DFT results

## tetragonal PtS
DFT-PBEsol results
shear modulus (Hill average): 33.85 GPa
Young's modulus (Hill average): 94.40 GPa
elastic constant C11: 210.8 GPa
elastic constant C12: 66.15 GPa
elastic constant C13: 139.7 GPa
elastic constant C33: 326.8 GPa

## hexagonal ZnTe (P6_3mc, #186)
DFT-PBEsol results
transverse speed of sound in a polycrystal: 2.034 km/s
elastic Debye temperature: 222.8 K
lab value: ZnTe (F-43m): Debye temperature = 220 K